Calculated properties

formula	symmetry	case	method	result
D019 Fe<sub>3</sub>Sn	-	j: 0.72, double counting: fixed, bands: r2scan, kelvin: 600	r2SCAN+DMFT at 600 K with J = 0.72 eV and a fixed double counting	resistivity's change with a tenth of the assumed scattering rate 7 %; paramagnet's electronic thermal conductivity at 600 K by DMFT 11.4 W/(m K)
Co<sub>8</sub>N	Fm-3m, #225	-	r2SCAN+DMFT at 600 K with a fixed double counting	resistivity's change with a tenth of the assumed scattering rate 33 %; paramagnet's electronic thermal conductivity at 600 K by DMFT 25.8 W/(m K)
NiOsO<sub>4</sub>	Cmmm, #65	-	r2SCAN+DMFT at 600 K	resistivity's change with a tenth of the assumed scattering rate 19 %; paramagnet's electronic thermal conductivity at 600 K by DMFT 4.2 W/(m K); paramagnet's power factor at 600 K by DMFT 0.3 μW/(cm K²)
Fe<sub>3</sub>Co<sub>3</sub>Si<sub>2</sub>	R3m, #160	j: 0.4, double counting: fixed, bands: r2scan, kelvin: 600	r2SCAN+DMFT at 600 K with J = 0.4 eV and a fixed double counting	resistivity's change with a tenth of the assumed scattering rate 13 %; paramagnet's electronic thermal conductivity at 600 K by DMFT 12.1 W/(m K)
Fe<sub>3</sub>Ni<sub>2</sub>	P4/mmm, #123	-	r2SCAN+DMFT at 600 K with a fixed double counting	resistivity's change with a tenth of the assumed scattering rate 8 %; paramagnet's power factor at 600 K by DMFT 0.2 μW/(cm K²); paramagnet's electronic thermal conductivity at 600 K by DMFT 18.8 W/(m K)
Fe<sub>7</sub>Co<sub>4</sub>Ga	P-1, #2	-	r2SCAN+DMFT at 600 K with a fixed double counting	resistivity's change with a tenth of the assumed scattering rate 6 %; paramagnet's power factor at 600 K by DMFT 0.1 μW/(cm K²); paramagnet's electronic thermal conductivity at 600 K by DMFT 15.4 W/(m K)
Mn<sub>5</sub>Ga<sub>2</sub>Si	Cmcm, #63	double counting: fixed, bands: r2scan, kelvin: 600	r2SCAN+DMFT at 600 K with a fixed double counting	resistivity's change with a tenth of the assumed scattering rate 2 %; paramagnet's power factor at 600 K by DMFT 0.2 μW/(cm K²); electrons' thermal conductivity at 600 K by DMFT 7.11 W/(m K)
quaternary Heusler VFeCoAl	F-43m, #216	-	r2SCAN+DMFT at 600 K with a fixed double counting	resistivity's change with a tenth of the assumed scattering rate 42 %; paramagnet's electronic thermal conductivity at 600 K by DMFT 7.2 W/(m K)
Hf<sub>2</sub>NbMn<sub>3</sub>	P6<sub>3</sub>/mmc, #194	double counting: fixed, bands: r2scan, kelvin: 600	r2SCAN+DMFT at 600 K with a fixed double counting	resistivity's change with a tenth of the assumed scattering rate 42 %; paramagnet's electronic thermal conductivity at 600 K by DMFT 15.1 W/(m K)
Lu<sub>2</sub>Co<sub>2</sub>Zn	Cmmm, #65	-	r2SCAN+DMFT at 600 K with a fixed double counting	resistivity's change with a tenth of the assumed scattering rate 82 %
Ba4Cu3Mn2O4S4	Ibam	-	PBEsol+DMFT at 600 K	resistivity's change with a tenth of the assumed scattering rate 84 %
YCo<sub>3</sub>	R-3m, #166	-	r2SCAN+DMFT at 600 K with a fixed double counting	resistivity's change with a tenth of the assumed scattering rate 43 %; paramagnet's electronic thermal conductivity at 600 K by DMFT 14.5 W/(m K)
Heusler Co2MnSb	Fm-3m	-	r2SCAN+DMFT at 600 K with a fixed double counting	resistivity's change with a tenth of the assumed scattering rate 29 %; paramagnet's power factor at 600 K by DMFT 8.3 μW/(cm K²); paramagnet's electronic thermal conductivity at 600 K by DMFT 9.1 W/(m K)
TiFeNi<sub>6</sub>	Fm-3m, #225	double counting: fixed, bands: r2scan, kelvin: 600	r2SCAN+DMFT at 600 K with a fixed double counting	resistivity's change with a tenth of the assumed scattering rate 20 %; paramagnet's electronic thermal conductivity at 600 K by DMFT 12.0 W/(m K)
orthorhombic calcium ferrate(IV)	-	double counting: following, bands: pbesol, kelvin: 600	PBEsol+DMFT at 600 K	resistivity's change with a tenth of the assumed scattering rate 5 %; paramagnet's power factor at 600 K by DMFT 0.0 μW/(cm K²); paramagnet's electronic thermal conductivity at 600 K by DMFT 2.7 W/(m K)
Mn<sub>3</sub>Co<sub>4</sub>Al	I4/mmm, #139	-	r2SCAN+DMFT at 600 K with a fixed double counting	resistivity's change with a tenth of the assumed scattering rate 3 %; paramagnet's power factor at 600 K by DMFT 1.8 μW/(cm K²); paramagnet's electronic thermal conductivity at 600 K by DMFT 9.7 W/(m K)
Zr3NbCo8	R3m	-	r2SCAN+DMFT at 600 K with a fixed double counting	resistivity's change with a tenth of the assumed scattering rate 78 %
WFe<sub>2</sub>	P6<sub>3</sub>/mmc, #194	-	r2SCAN+DMFT at 600 K with a fixed double counting	resistivity's change with a tenth of the assumed scattering rate 38 %; paramagnet's electronic thermal conductivity at 600 K by DMFT 21.0 W/(m K)
Fe2Ni8Ge	C2/m	-	r2SCAN+DMFT at 600 K with a fixed double counting	resistivity's change with a tenth of the assumed scattering rate 7 %; paramagnet's power factor at 600 K by DMFT 0.4 μW/(cm K²); paramagnet's electronic thermal conductivity at 600 K by DMFT 16.3 W/(m K)
Fe<sub>3</sub>Co<sub>5</sub>	Cmmm, #65	u: 0.5, j: 0.1, double counting: fixed, bands: r2scan, kelvin: 600	r2SCAN+DMFT at 600 K with U = 0.5 eV, J = 0.1 eV and a fixed double counting	resistivity's change with a tenth of the assumed scattering rate 82 %
Fe<sub>2</sub>CoB<sub>2</sub>	Cmmm, #65	double counting: fixed, bands: r2scan, kelvin: 600	r2SCAN+DMFT at 600 K with a fixed double counting	resistivity's change with a tenth of the assumed scattering rate 13 %; electrons' thermal conductivity at 600 K by DMFT 14.9 W/(m K)
Mn<sub>6</sub>AlSi	C2/m, #12	double counting: fixed, bands: r2scan, kelvin: 600	r2SCAN+DMFT at 600 K with a fixed double counting	resistivity's change with a tenth of the assumed scattering rate 2 %; paramagnet's power factor at 600 K by DMFT 0.2 μW/(cm K²); paramagnet's electronic thermal conductivity at 600 K by DMFT 9.2 W/(m K)
CaRuO<sub>4</sub>	Pbcn, #60	-	r2SCAN+DMFT at 600 K	resistivity's change with a tenth of the assumed scattering rate 1 %; paramagnet's electronic thermal conductivity at 600 K by DMFT 0.5 W/(m K); paramagnet's power factor at 600 K by DMFT 0.1 μW/(cm K²)
Pr<sub>5</sub>Co<sub>19</sub>B<sub>6</sub>	P6/mmm, #191	-	r2SCAN+DMFT at 600 K with a fixed double counting	resistivity's change with a tenth of the assumed scattering rate 25 %; paramagnet's electronic thermal conductivity at 600 K by DMFT 13.8 W/(m K)
WMn3B4	Pmm2	double counting: fixed, bands: r2scan, kelvin: 600	r2SCAN+DMFT at 600 K with a fixed double counting	resistivity's change with a tenth of the assumed scattering rate 10 %; paramagnet's power factor at 600 K by DMFT 0.5 μW/(cm K²); paramagnet's electronic thermal conductivity at 600 K by DMFT 13.3 W/(m K)
CrMnP<sub>2</sub>	Pmc2<sub>1</sub>, #26	-	r2SCAN+DMFT at 600 K with a fixed double counting	resistivity's change with a tenth of the assumed scattering rate 6 %; paramagnet's electronic thermal conductivity at 600 K by DMFT 7.5 W/(m K)
MnFe2Ge3	Cmmm	-	r2SCAN+DMFT at 600 K with a fixed double counting	resistivity's change with a tenth of the assumed scattering rate 14 %; paramagnet's power factor at 600 K by DMFT 0.1 μW/(cm K²); paramagnet's electronic thermal conductivity at 600 K by DMFT 11.6 W/(m K)
MnFe<sub>2</sub>	Cmcm, #63	-	r2SCAN+DMFT at 600 K with a fixed double counting	resistivity's change with a tenth of the assumed scattering rate 6 %; paramagnet's power factor at 600 K by DMFT 0.0 μW/(cm K²); paramagnet's electronic thermal conductivity at 600 K by DMFT 15.4 W/(m K)
Fe3Ni	Cmmm	-	r2SCAN+DMFT at 600 K with a fixed double counting	resistivity's change with a tenth of the assumed scattering rate 11 %; paramagnet's power factor at 600 K by DMFT 0.1 μW/(cm K²); paramagnet's electronic thermal conductivity at 600 K by DMFT 20.3 W/(m K)
C14 Laves phase ThMn<sub>2</sub>	P6<sub>3</sub>/mmc, #194	-	r2SCAN+DMFT at 600 K with a fixed double counting	resistivity's change with a tenth of the assumed scattering rate 3 %; paramagnet's power factor at 600 K by DMFT 0.3 μW/(cm K²); paramagnet's electronic thermal conductivity at 600 K by DMFT 11.5 W/(m K)
Ca<sub>4</sub>Cu<sub>3</sub>Mn<sub>2</sub>O<sub>4</sub>S<sub>4</sub>	Ibam, #72	-	PBEsol+DMFT at 600 K	resistivity's change with a tenth of the assumed scattering rate 7 %; paramagnet's electronic thermal conductivity at 600 K by DMFT 0.7 W/(m K); paramagnet's power factor at 600 K by DMFT 0.0 μW/(cm K²)
Fe5Co3	Im-3m	-	r2SCAN+DMFT at 600 K with a fixed double counting	resistivity's change with a tenth of the assumed scattering rate 10 %; paramagnet's power factor at 600 K by DMFT 0.0 μW/(cm K²); paramagnet's electronic thermal conductivity at 600 K by DMFT 19.4 W/(m K)